crystal, theory, result
Al(C2H5)I2* → Al(C2H5)I* + I* on the Al-terminated D0₂₃ ZrAl3(110) surface, rev-vdW-DF2, Al-I distance in the transition state (breaking bond) 3.32 Å; magnitude of the transition state's imaginary frequency (rigid slab) 17 cm-1; net Bader charge on the adsorbate in the transition state -1.11 e; zero-point correction to the forward barrier -0.01 eV
the reaction AlH(CH3)I* → AlH(CH3)* + I* on Al/Cu-terminated η2-CuAl(001) (axes b < c < a), rev-vdW-DF2, Al-I distance in the transition state (breaking bond) 3.31 Å; magnitude of the transition state's imaginary frequency (rigid slab) 97 cm-1; zero-point correction to the forward barrier -0.01 eV